First-principles data

Calculations on an oxygen–zirconium divacancy (VO–VZr) in monoclinic ZrHfO4 (Pc) (polar orthorhombic phase, Hf and Zr in alternate (001) planes, charge -1, spin 1/2, on the O site with 1 Hf and 2 Zr at a mean 2.11 Å, about C1 symmetry, nucleus: Hf with 7 O at 2.04 to 2.26 Å, 2.09 Å from the atom with the most spin) with r2SCAN on HSE06 geometries (remark: this charge is never the stable one) yield an integrated spin magnetization in the atom's Voronoi volume of -0.013 electrons. Calculations on the gas-phase dissociative electron attachment e⁻ + Rh(C5Me5)(cod) → Rh(cod) + C5Me5⁻ (cod: 1,5-cyclooctadiene) with r2SCAN-D4//ωB97X-D3(BJ) (remark: not checked against measurements) yield an Eth (thermochemical, 0 K) of 2.66 eV. Calculations on a missing gallium atom with 2 added H near the interface of amorphous HfO2 on amorphous InGa3Zn2O8 (3.0 Å into the amorphous InGa3Zn2O8 from interface 1) with DFT-HSE06 (remark: one site in one model; the passivant doesn't stay bonded at the defect) yield a net spin moment, q = +2 of 1 Bohr magnetons and a largest local magnetic moment by Hirshfeld analysis, on O, charge state +2 of 0.48 Bohr magnetons. With HSE06 on r2SCAN+rVV10 geometries, we obtain for planar-constrained hexagonal h-AlN with 8.33% of the cations replaced by Yb (stress-free, one quasi-random Al44Yb4N48 cell) (remark: this method missed its lab check; 4f levels left out) a calculated Eg (counting any defect levels) of 4.19 eV. Calculations on the decomposition of chemisorbed or physisorbed CH2CHNH2 to surface-bound CH2CHNH and H on Al/Ni-terminated NiAl(110) with harmonic transition-state theory on RPBE//rev-vdW-DF2 yield a log10 of the forward rate constant in s⁻¹ at 200 °C of 4.7, a log10 of the forward rate constant in s⁻¹ at 300 °C of 6.2, a log10 of the forward rate constant in s⁻¹ at 400 °C of 7.2, a log10 kb (s⁻¹ per site, unit coverages) at 300 °C of 5.9 and a log10 of the reaction probability per gas-surface collision at 300 °C of -12.6. With HSE06-D3(BJ)//r2SCAN+rVV10, we obtain for the reaction [C5H13O2Si]* + HfCl4 → Cl* + [C5H13O2Si]HfCl3* at a full inhibitor layer of trimethoxy(propyl)silane (bound by Si(nPr)(OMe)3 + H* → SiC5H13O2* + CH4O; 2.3 per nm²), less one molecule per cell, on hydroxylated monoclinic ZrO2(-111), with 4.5 bridging OH per nm² (1.33 nm² cell) (remark: not checked against measurements) an ETS relative to the separated reactants of -0.12 eV and a reaction barrier from the adsorbed state of 3.43 eV. With harmonic transition-state theory on rev-vdW-DF2, we obtain for *RuCl(CO) decomposition to *RuCl + *CO over the Al-terminated (100) facet of RuAl already covered by 5.6 I adatoms per nm² (1.07 nm² cell) (remark: this method missed its lab check on clean surfaces' barriers; the barrier may be too high, as the path starts above the reactants' lowest state; the saddle has no imaginary mode on a rigid slab; the surface itself rearranges) a log10 of the forward rate constant in s⁻¹ at 200 °C of -5.1, a log10 of the forward rate constant in s⁻¹ at 300 °C of -1.9 and a log10 of the forward rate constant in s⁻¹ at 400 °C of 0.3. With rev-vdW-DF2 on r2SCAN+rVV10 geometries, we obtain for one H2O molecule in a-Si:H with C_H = 10 at.% (simulation cell: H12Si108) (at one cell's lowest site, centred 2.69 Å from the nearest atom of the undisturbed glass, closest contact H to H 1.89 Å) (remark: not checked against measurements; a learned potential made the glass; for the intact gas, which may also react with the glass) an insertion energy (from the gas phase, negative when bound) of -0.48 eV. With rev-vdW-DF2, we obtain for an ordered monolayer of the carboxylic acid C11H5F17O2 (R-COOH → RCOO* + H*, R = 1H,1H,2H,2H-perfluorodecyl, H* on a surface anion) on bare α-Al2O3(0001) slab (2.56 molecules per nm², 1 per cell) a number of gauche defects in the chains of 0 per cell, an average number of bonds to the surface of 2 per molecule and a mean bonding distance between oxygen in the molecule and aluminum in the surface of 1.88 Å. Calculations on one Sb adatom on free-standing monolayer h-BN with a four-atom hole (one N and its three neighbours) whose 6 rim atoms each carry one H (at the transition state for passing through) with r2SCAN+rVV10 yield an atom-to-midplane distance of the sheet of 0.14 Å, a Bader effective charge of Sb, positive for electron loss of -0.02 e, a Hirshfeld spin moment of Sb of 0.63 Bohr magnetons, a total magnetic moment of 1 Bohr magnetons, a shortest Sb–N distance d_min of 2.36 Å and a sheet deformation energy of 1.50 eV. Calculations on Mo at the Σ5 (310)[001] symmetric tilt grain boundary in fcc Cu (substituting for Cu, 2.47 solute atoms per nm²) with r2SCAN + Landauer transport (remark: this method missed its lab check on pure metals' clean boundaries; what a magnetic solute adds depends strongly on the functional; the functionals differ on the solute's moment; may not be converged) yield a RA_↑ of 1.21 fΩ m² and a spin-resolved specific resistance (spin down) of 1.21 fΩ m². With HSE06 on r2SCAN+rVV10 geometries, we obtain for Pca2₁ Hf0.5Zr0.5O2 with 9.38% Cd on cation sites, compensated by vacancies on 4.69% of O sites (stress-free, one quasi-random Zr15Hf14Cd3O61 cell, lowest unconstrained path found for polarization reversal in 32 formula units) (remark: not checked against measurements; the polar phase is strongly distorted; a more distorted form of the stress-free polar phase is lower; the saddle is unconfirmed) an energy barrier for polarization reversal of 77.4 meV per formula unit. Calculations on a Zn atom (neighbours O at 1.91, 1.97 and 2.00 Å; H at 1.64 Å; nearest metal Zn at 2.72 Å; 1.64 Å from the defect) at an O vacancy holding one H (charge 0; as H on metal; the missing O was bonded to 1 In and 3 Zn; nearest metals Zn at 2.0 Å, Zn at 2.2 Å, Zn at 2.3 Å, In at 2.4 Å and Zn at 2.7 Å) in indium zinc oxide (amorphous, 1 In per 2 Zn) with DFT-r2SCAN (remark: a learned potential made the glass; it may ionize in a larger cell; this form is never the stable one in HSE06) yield a l = 0 component of the spin population in the atom's PAW augmentation sphere of 0.003 electrons, a np↑ − np↓ within the atomic PAW sphere of 0.005 electrons and a d-orbital spin population in the atom's PAW sphere of 0.002 electrons. Calculations on Mo(CO)6 adsorbed on a full inhibitor layer of 1,3-dimethylimidazol-2-ylidene (bound by IMe + H* → C5H9N2*; 0.7 per nm²) on a-SiO2 slab with 4.1 surface OH per nm² (1.45 nm² cell) with optB88-vdW//r2SCAN+rVV10 (remark: not checked against measurements; one patch of a glass that a learned potential made; the slab has a lower form) yield an energy of molecular adsorption, with negative values meaning bound of -0.74 eV. Calculations on the reaction Ru(C6H6)(C4H6)(g) + e⁻ → Ru(C4H6)(g) + C6H6⁺(g) + 2e⁻ (ligand: butadiene) with ωB97M-V//ωB97X-D3(BJ) (remark: not checked against measurements) yield an Eth (thermochemical, 0 K) of 12.03 eV. Calculations on a C atom (in C2H5; bonded to 3 H and C) of reacted GaEt3 (split into C4H10Ga (on O) and C2H5 (on Mo)) on Mo(110), with half a layer of O in threefold hollows (2×1) (coverage 0.89 per nm²) with r2SCAN ΔSCF on r2SCAN+rVV10 geometries (remark: not checked against measurements; other products may be lower) yield a C 1s CLS (reference: C bonded to 3 H and C in gas-phase Et3Ga, work function φ of the adsorbate-free surface added) of -0.98 eV, an initial-state part of the C 1s shift (relative to C bonded to 3 H and C in gaseous GaEt3, after adding the adsorbate-free surface's work function) of 1.31 eV and a final-state (screening) part of the C 1s shift (relative to C bonded to 3 H and C in gaseous GaEt3, after adding the adsorbate-free surface's work function) of -2.29 eV.